First-principles data

[HISS] LaNiAgSi2 (100) surface in No. 129, 4.2 Å thick film (remark: doubtful: it includes the strain energy of another functional's geometry): surface energy = 1.41 J/m²
[r2SCAN] MnFeNi14 in No. 123, neutral missing Ni atom (site 5 of 5), 32-atom cell, chemical potentials of the pure elements (remark: doubtful: it includes the strain energy of another functional's geometry): formation energy = 1.59 eV
[PBEsol] Rh5Ge7 in No. 107, neutral missing Rh atom (5-fold site), 36 atoms per supercell (remark: doubtful: the average over energy may be far from the value at the Fermi level itself, and can even change the other way): density of states within about 0.4 eV of the Fermi level = 0.448 states/eV per atom
[MS-PBEl] ZrTa2NbN4 in P4mm, Hf substituting for Zr, 1 in 4: density of states within about 0.4 eV of the Fermi level = 0.378 states/eV per atom
[PBEsol] Hf3Ti2C2N3 (010) surface in No. 44, 8.9 Å thick film (remark: doubtful): density of states within about 0.2 eV of the Fermi level = 0.244 states/eV per atom
[r2SCAN+D3(BJ)] In5AlP4Sb2 in No. 25, neutral Al on the Sb site, 24-atom cell, chemical potentials of the pure elements (remark: doubtful): formation energy = 2.12 eV
[r2SCAN] TiCo2Ga in Fm-3m, Ru substituting for Co, 1 in 16 (remark: doubtful): density of states within about 0.4 eV of the Fermi level = 0.341 states/eV per atom, spin polarisation near the Fermi level = 56.67 %, net spin moment of the cell = 7.047 μB, largest spin moment on one atom = 1.074 μB
[PET-OMAD-S (machine-learned potential)] TlCuTiSe3 in P21/m: volume = 22.1 Å³ per atom
[SevenNet-l3i5 (machine-learned potential)] PbZnSe2 in No. 186, Bi on the Pb site, 1 in every 8 substituted (remark: doubtful: it includes the strain energy of another functional's geometry): substitution energy = 0.74 eV
[SCAN+rVV10] MgPSe3, Si on the P site in a sheet, with 25% silicon (remark: doubtful): work function = 6.53 eV
[LDA] Cu2HgSiSe2Te2 in No. 42, neutral Hg on the Si site, 32 atoms per supercell: computed gap between filled and empty levels = 0.000 eV
[PBEsol+D3(BJ)] AuAl (100) surface in No. 140, 13.1 Å thick film: work function = 4.11 eV